Within HSE06 on r²SCAN geometries, a Zn atom (bonded to 4 O; 3.49 Å from the defect) at an O vacancy (charge 0; the missing O was bonded to 1 In, 1 Ga and 1 Zn; nearest metals In at 1.4 Å, Ga at 1.4 Å, Zn at 2.6 Å, Zn at 3.4 Å and Zn at 3.5 Å) in amorphous InGaZnO4 of low density (5.24 g/cm³) (remark: such values missed their lab check; a learned potential made the glass) is found to have a ⁶⁷Zn quadrupolar coupling constant C_Q of -23.3 MHz.

Within PBEsol ΔSCF on r²SCAN+rVV10 geometries, a surface Ir atom (bonded to 9 Ir, and to Mo of the adsorbate; level with the adsorbate-free surface's top heavy atom; one of 2 alike) beside reacted Mo(CO)6 (split into C4MoO4 (on Ir) and 2 × CO (on Ir)) on clean Ir(111) (coverage 0.98 per nm²) (remark: its lab check passed, but had no case like this; other products may be lower) is found to have an E_B(Ir 4f7/2) (E_F = 0, calibrated to one experimental line) of 60.40 eV and an Ir 4f7/2 chemical shift referenced to the substrate's own Ir 4f7/2 line of -0.41 eV.